Computed values

crystal & case & functional & remark & quadrupole coupling C_Q of ⁷¹Ga [MHz] & field-gradient asymmetry η \\
\hline
amorphous InGaZnO4 & Ga atom (neighbours O at 1.79, 1.82, 1.94 and 2.06 Å; nearest metal Ga at 2.90 Å; 2.28 Å from the defect) at an O vacancy (charge +2; the missing O was bonded to 2 Ga and 1 Zn; nearest metals Zn at 1.6 Å, Ga at 2.3 Å, Ga at 2.3 Å, Ga at 2.6 Å and Ga at 3.2 Å) & HSE06 on r²SCAN geometries & such values missed their lab check; a learned potential made the glass & 58.4 & 0.75 \\